* gas-phase reaction Ru(iPr-amd)2 + H2O → Ru(OH)(iPr-amd) + HiPr-amd, iPr-amd: N,N'-diisopropylacetamidinato: transition-state theory on PBE0-D3(BJ) (remark: not checked against measurements; the saddle lies below the separated products; the barrier from the reactants' complex may be much higher) log10 of the pseudo-first-order rate constant in s⁻¹ at 100 Pa of co-reactant and 200 °C -1.7, log10 of the pseudo-first-order rate constant in s⁻¹ at 100 Pa of co-reactant and 300 °C 0.4, log10 of the pseudo-first-order rate constant in s⁻¹ at 100 Pa of co-reactant and 400 °C 1.9
* the gas-phase reaction Sn(OEt)4 + H2S → Sn(OEt)3(SH) + EtOH: transition-state theory on ωB97M(2)//PBE0-D3(BJ) (remark: not checked against measurements; the barrier from the reactants' complex may be much higher) log10 of the pseudo-first-order rate constant in s⁻¹ at 100 Pa of co-reactant and 200 °C 0.8, log10 of the pseudo-first-order rate constant in s⁻¹ at 100 Pa of co-reactant and 300 °C 1.0, log10 of the pseudo-first-order rate constant in s⁻¹ at 100 Pa of co-reactant and 400 °C 1.2
* the gas-phase reaction SiH2(NMe2)2 + H2O → SiH2(NMe2)(OH) + HNMe2: transition-state theory on ωB97M-V//PBE0-D3(BJ) (remark: not checked against measurements; the barrier from the reactants' complex may be much higher) log10 of the pseudo-first-order rate constant in s⁻¹ at 100 Pa of co-reactant and 200 °C -5.1, log10 of the pseudo-first-order rate constant in s⁻¹ at 100 Pa of co-reactant and 300 °C -3.9, log10 of the pseudo-first-order rate constant in s⁻¹ at 100 Pa of co-reactant and 400 °C -2.9
* gas-phase reaction AlEt2Cl + HF → AlEt2F + HCl: transition-state theory on r2SCAN-D4//PBE0-D3(BJ) (remark: not checked against measurements; the saddle lies below the separated products; the reactants first form a complex; the barrier from the reactants' complex may be much higher; at the collision or kT/h limit) log10 of the pseudo-first-order rate constant in s⁻¹ at 100 Pa of co-reactant and 200 °C 7.0, log10 of the pseudo-first-order rate constant in s⁻¹ at 100 Pa of co-reactant and 300 °C 6.9
* gas-phase reaction B(OMe)3 + HF → BF(OMe)2 + MeOH: transition-state theory on r2SCAN-D4//PBE0-D3(BJ) (remark: not checked against measurements; the barrier from the reactants' complex may be much higher) log10 of the pseudo-first-order rate constant in s⁻¹ at 100 Pa of co-reactant and 200 °C -3.5, log10 of the pseudo-first-order rate constant in s⁻¹ at 100 Pa of co-reactant and 300 °C -2.3, log10 of the pseudo-first-order rate constant in s⁻¹ at 100 Pa of co-reactant and 400 °C -1.5
* gas-phase reaction Sc(OtBu)3 + H2O → Sc(OH)(OtBu)2 + tBuOH: transition-state theory on r2SCAN-D4//PBE0-D3(BJ) (remark: not checked against measurements; the saddle lies below the separated products; the reactants first form a complex; the barrier from the reactants' complex may be much higher) log10 of the pseudo-first-order rate constant in s⁻¹ at 100 Pa of co-reactant and 200 °C 6.8, log10 of the pseudo-first-order rate constant in s⁻¹ at 100 Pa of co-reactant and 400 °C 6.7
* gas-phase reaction MoOBr3 + NH3 → MoOBr2(NH2) + HBr: transition-state theory on ωB97M-V//PBE0-D3(BJ) (remark: not checked against measurements; the barrier from the reactants' complex may be much higher) log10 of the pseudo-first-order rate constant in s⁻¹ at 100 Pa of co-reactant and 200 °C -3.2, log10 of the pseudo-first-order rate constant in s⁻¹ at 100 Pa of co-reactant and 300 °C -2.2, log10 of the pseudo-first-order rate constant in s⁻¹ at 100 Pa of co-reactant and 400 °C -1.5
* gas-phase reaction Si3H8 + HF → SiH2(SiH3)F + SiH4: transition-state theory on CCSD(T)//PBE0-D3(BJ) (remark: not checked against measurements; the barrier from the reactants' complex may be much higher) log10 of the pseudo-first-order rate constant in s⁻¹ at 100 Pa of co-reactant and 200 °C -14.8, log10 of the pseudo-first-order rate constant in s⁻¹ at 100 Pa of co-reactant and 300 °C -11.7, log10 of the pseudo-first-order rate constant in s⁻¹ at 100 Pa of co-reactant and 400 °C -9.5
* gas-phase reaction In(OMe)3 + H2O → In(OH)(OMe)2 + MeOH: transition-state theory on CCSD(T)//PBE0-D3(BJ) (remark: not checked against measurements; the saddle lies below the separated products; the reactants first form a complex; the barrier from the reactants' complex may be much higher) log10 of the pseudo-first-order rate constant in s⁻¹ at 100 Pa of co-reactant and 400 °C 6.4
* the gas-phase reaction Ti(NEtMe)4 + H2S → Ti(NEtMe)3(SH) + HNEtMe: transition-state theory on ωB97M-V//PBE0-D3(BJ) (remark: not checked against measurements; a lower saddle may have been missed; the barrier from the reactants' complex may be much higher) log10 of the pseudo-first-order rate constant in s⁻¹ at 100 Pa of co-reactant and 200 °C 0.1, log10 of the pseudo-first-order rate constant in s⁻¹ at 100 Pa of co-reactant and 300 °C 0.4, log10 of the pseudo-first-order rate constant in s⁻¹ at 100 Pa of co-reactant and 400 °C 0.6
* the gas-phase reaction MgEt2 + NH3 → MgEt(NH2) + C2H6: transition-state theory on ωB97M(2)//PBE0-D3(BJ) (remark: not checked against measurements; the barrier from the reactants' complex may be much higher) log10 of the pseudo-first-order rate constant in s⁻¹ at 100 Pa of co-reactant and 200 °C 1.2, log10 of the pseudo-first-order rate constant in s⁻¹ at 100 Pa of co-reactant and 300 °C 1.4, log10 of the pseudo-first-order rate constant in s⁻¹ at 100 Pa of co-reactant and 400 °C 1.7
* the gas-phase reaction Al(hfac)3 + H2O → Al(OH)(hfac)2 + Hhfac, hfac: hexafluoroacetylacetonato: transition-state theory on PBE0-D3(BJ) (remark: not checked against measurements; the saddle lies below the separated products; the barrier from the reactants' complex may be much higher) log10 of the pseudo-first-order rate constant in s⁻¹ at 100 Pa of co-reactant and 200 °C -6.8, log10 of the pseudo-first-order rate constant in s⁻¹ at 100 Pa of co-reactant and 300 °C -5.1, log10 of the pseudo-first-order rate constant in s⁻¹ at 100 Pa of co-reactant and 400 °C -3.9
* gas-phase reaction B(NEt2)3 + H2O → B(NEt2)2(OH) + HNEt2: transition-state theory on r2SCAN-D4//PBE0-D3(BJ) (remark: not checked against measurements; the barrier from the reactants' complex may be much higher) log10 of the pseudo-first-order rate constant in s⁻¹ at 100 Pa of co-reactant and 200 °C -7.9, log10 of the pseudo-first-order rate constant in s⁻¹ at 100 Pa of co-reactant and 300 °C -6.0, log10 of the pseudo-first-order rate constant in s⁻¹ at 100 Pa of co-reactant and 400 °C -4.6
* the gas-phase reaction AsEt3 + NH3 → AsEt2(NH2) + C2H6: transition-state theory on CCSD(T)//PBE0-D3(BJ) (remark: not checked against measurements; the barrier from the reactants' complex may be much higher) log10 of the pseudo-first-order rate constant in s⁻¹ at 100 Pa of co-reactant and 200 °C -27.3, log10 of the pseudo-first-order rate constant in s⁻¹ at 100 Pa of co-reactant and 300 °C -22.0, log10 of the pseudo-first-order rate constant in s⁻¹ at 100 Pa of co-reactant and 400 °C -18.3
* the gas-phase reaction Ru(acac)3 + HF → RuF(acac)2 + Hacac, acac: acetylacetonato: transition-state theory on ωB97M-V//PBE0-D3(BJ) (remark: not checked against measurements; the saddle lies below the separated products; the barrier from the reactants' complex may be much higher) log10 of the pseudo-first-order rate constant in s⁻¹ at 100 Pa of co-reactant and 200 °C -5.6, log10 of the pseudo-first-order rate constant in s⁻¹ at 100 Pa of co-reactant and 300 °C -4.1, log10 of the pseudo-first-order rate constant in s⁻¹ at 100 Pa of co-reactant and 400 °C -3.1
* gas-phase reaction WCp2H2 + HF → WCpH2F + CpH: transition-state theory on ωB97M(2)//PBE0-D3(BJ) (remark: not checked against measurements; the barrier from the reactants' complex may be much higher) log10 of the pseudo-first-order rate constant in s⁻¹ at 100 Pa of co-reactant and 200 °C -14.4, log10 of the pseudo-first-order rate constant in s⁻¹ at 100 Pa of co-reactant and 300 °C -11.3, log10 of the pseudo-first-order rate constant in s⁻¹ at 100 Pa of co-reactant and 400 °C -9.2
* gas-phase reaction SiH2Cl2 + H2O → SiHCl2(OH) + H2: transition-state theory on r2SCAN-D4//PBE0-D3(BJ) (remark: not checked against measurements; the barrier from the reactants' complex may be much higher) log10 of the pseudo-first-order rate constant in s⁻¹ at 100 Pa of co-reactant and 200 °C -10.5, log10 of the pseudo-first-order rate constant in s⁻¹ at 100 Pa of co-reactant and 300 °C -8.2, log10 of the pseudo-first-order rate constant in s⁻¹ at 100 Pa of co-reactant and 400 °C -6.5
* the gas-phase reaction HfH4 + H2S → HfH3(SH) + H2: transition-state theory on PBE0-D3(BJ) (remark: not checked against measurements; the reactants first form a complex; the barrier from the reactants' complex may be much higher; at the collision or kT/h limit) log10 of the pseudo-first-order rate constant in s⁻¹ at 100 Pa of co-reactant and 200 °C 6.9, log10 of the pseudo-first-order rate constant in s⁻¹ at 100 Pa of co-reactant and 300 °C 6.8, log10 of the pseudo-first-order rate constant in s⁻¹ at 100 Pa of co-reactant and 400 °C 6.8
* gas-phase reaction Sr(C5Me5)2 + HF → Sr(C5Me5)F + C5Me5H: transition-state theory on PBE0-D3(BJ) (remark: not checked against measurements; the saddle lies below the separated products; the reactants first form a complex; the barrier from the reactants' complex may be much higher) log10 of the pseudo-first-order rate constant in s⁻¹ at 100 Pa of co-reactant and 400 °C 6.8
* the gas-phase reaction WOCl4 + H2 → W(O)HCl3 + HCl: transition-state theory on CCSD(T)//PBE0-D3(BJ) (remark: not checked against measurements) log10 of the pseudo-first-order rate constant in s⁻¹ at 100 Pa of co-reactant and 200 °C -13.0, log10 of the pseudo-first-order rate constant in s⁻¹ at 100 Pa of co-reactant and 300 °C -10.0, log10 of the pseudo-first-order rate constant in s⁻¹ at 100 Pa of co-reactant and 400 °C -7.9
* the gas-phase reaction SeCl2 + NH3 → SeCl(NH2) + HCl: transition-state theory on ωB97M-V//PBE0-D3(BJ) (remark: not checked against measurements; the barrier from the reactants' complex may be much higher) log10 of the pseudo-first-order rate constant in s⁻¹ at 100 Pa of co-reactant and 200 °C 0.6, log10 of the pseudo-first-order rate constant in s⁻¹ at 100 Pa of co-reactant and 300 °C 0.9, log10 of the pseudo-first-order rate constant in s⁻¹ at 100 Pa of co-reactant and 400 °C 1.2
* gas-phase reaction Ru(EtCp)(dmpd) + H2O → Ru(EtCp)(OH) + Hdmpd, dmpd: 2,4-dimethylpentadienyl: transition-state theory on ωB97M(2)//PBE0-D3(BJ) (remark: not checked against measurements; the saddle lies below the separated products; the barrier from the reactants' complex may be much higher) log10 of the pseudo-first-order rate constant in s⁻¹ at 100 Pa of co-reactant and 200 °C -12.7, log10 of the pseudo-first-order rate constant in s⁻¹ at 100 Pa of co-reactant and 300 °C -8.7, log10 of the pseudo-first-order rate constant in s⁻¹ at 100 Pa of co-reactant and 400 °C -5.9
* the gas-phase reaction Rh(Me-amd)3 + H2 → RhH(Me-amd)2 + HMe-amd, Me-amd: N,N'-dimethylacetamidinato: transition-state theory on r2SCAN-D4//PBE0-D3(BJ) (remark: not checked against measurements; oxidative addition wasn't searched) log10 of the pseudo-first-order rate constant in s⁻¹ at 100 Pa of co-reactant and 200 °C -6.2, log10 of the pseudo-first-order rate constant in s⁻¹ at 100 Pa of co-reactant and 300 °C -4.4, log10 of the pseudo-first-order rate constant in s⁻¹ at 100 Pa of co-reactant and 400 °C -3.1
* gas-phase reaction P(OtBu)3 + H2O → P(OH)(OtBu)2 + tBuOH: transition-state theory on PBE0-D3(BJ) (remark: not checked against measurements; the barrier from the reactants' complex may be much higher) log10 of the pseudo-first-order rate constant in s⁻¹ at 100 Pa of co-reactant and 200 °C -17.0, log10 of the pseudo-first-order rate constant in s⁻¹ at 100 Pa of co-reactant and 300 °C -13.7, log10 of the pseudo-first-order rate constant in s⁻¹ at 100 Pa of co-reactant and 400 °C -11.3
* gas-phase reaction Ta(NtBu)(NEt2)3 + HF → Ta(NtBu)F(NEt2)2 + HNEt2: transition-state theory on ωB97M(2)//PBE0-D3(BJ) (remark: not checked against measurements; the reactants first form a complex; the barrier from the reactants' complex may be much higher) log10 of the pseudo-first-order rate constant in s⁻¹ at 100 Pa of co-reactant and 200 °C 5.3, log10 of the pseudo-first-order rate constant in s⁻¹ at 100 Pa of co-reactant and 300 °C 4.8, log10 of the pseudo-first-order rate constant in s⁻¹ at 100 Pa of co-reactant and 400 °C 4.4
* the gas-phase reaction SbEt3 + HF → SbEt2F + C2H6: transition-state theory on ωB97M-V//PBE0-D3(BJ) (remark: not checked against measurements; the barrier from the reactants' complex may be much higher) log10 of the pseudo-first-order rate constant in s⁻¹ at 100 Pa of co-reactant and 200 °C -11.0, log10 of the pseudo-first-order rate constant in s⁻¹ at 100 Pa of co-reactant and 300 °C -8.5, log10 of the pseudo-first-order rate constant in s⁻¹ at 100 Pa of co-reactant and 400 °C -6.8
* gas-phase reaction SiMe3(NC4H8) + H2O → SiMe3(OH) + pyrrolidine, NC4H8: pyrrolidino: transition-state theory on CCSD(T)//PBE0-D3(BJ) (remark: not checked against measurements; the barrier from the reactants' complex may be much higher) log10 of the pseudo-first-order rate constant in s⁻¹ at 100 Pa of co-reactant and 200 °C -7.6, log10 of the pseudo-first-order rate constant in s⁻¹ at 100 Pa of co-reactant and 300 °C -6.0, log10 of the pseudo-first-order rate constant in s⁻¹ at 100 Pa of co-reactant and 400 °C -4.8
* gas-phase reaction Mo(OMe)6 + H2O → Mo(OH)(OMe)5 + MeOH: transition-state theory on ωB97M-V//PBE0-D3(BJ) (remark: not checked against measurements; the barrier from the reactants' complex may be much higher) log10 of the pseudo-first-order rate constant in s⁻¹ at 100 Pa of co-reactant and 200 °C -5.5, log10 of the pseudo-first-order rate constant in s⁻¹ at 100 Pa of co-reactant and 300 °C -4.3, log10 of the pseudo-first-order rate constant in s⁻¹ at 100 Pa of co-reactant and 400 °C -3.4
* the gas-phase reaction SiMe2Cl2 + H2O → SiMe2Cl(OH) + HCl: transition-state theory on r2SCAN-D4//PBE0-D3(BJ) (remark: not checked against measurements; the barrier from the reactants' complex may be much higher) log10 of the pseudo-first-order rate constant in s⁻¹ at 100 Pa of co-reactant and 200 °C -4.2, log10 of the pseudo-first-order rate constant in s⁻¹ at 100 Pa of co-reactant and 300 °C -3.1, log10 of the pseudo-first-order rate constant in s⁻¹ at 100 Pa of co-reactant and 400 °C -2.3
* gas-phase reaction SiMe3(NC4H8) + H2O → SiMe2(NC4H8)(OH) + CH4, NC4H8: pyrrolidino: transition-state theory on ωB97M-V//PBE0-D3(BJ) (remark: not checked against measurements; the barrier from the reactants' complex may be much higher) log10 of the pseudo-first-order rate constant in s⁻¹ at 100 Pa of co-reactant and 200 °C -18.6, log10 of the pseudo-first-order rate constant in s⁻¹ at 100 Pa of co-reactant and 300 °C -15.0, log10 of the pseudo-first-order rate constant in s⁻¹ at 100 Pa of co-reactant and 400 °C -12.5
* the gas-phase reaction Cu(acac)2 + HF → CuF(acac) + Hacac, acac: acetylacetonato: transition-state theory on PBE0-D3(BJ) (remark: not checked against measurements; the saddle lies below the separated products; the barrier from the reactants' complex may be much higher) log10 of the pseudo-first-order rate constant in s⁻¹ at 100 Pa of co-reactant and 200 °C 1.6, log10 of the pseudo-first-order rate constant in s⁻¹ at 100 Pa of co-reactant and 300 °C 1.9, log10 of the pseudo-first-order rate constant in s⁻¹ at 100 Pa of co-reactant and 400 °C 2.0
* gas-phase reaction W(NtBu)2(NMe2)2 + H2O → W(NtBu)2(NMe2)(OH) + HNMe2: transition-state theory on PBE0-D3(BJ) (remark: not checked against measurements; the barrier from the reactants' complex may be much higher) log10 of the pseudo-first-order rate constant in s⁻¹ at 100 Pa of co-reactant and 200 °C -1.2, log10 of the pseudo-first-order rate constant in s⁻¹ at 100 Pa of co-reactant and 300 °C -0.8, log10 of the pseudo-first-order rate constant in s⁻¹ at 100 Pa of co-reactant and 400 °C -0.4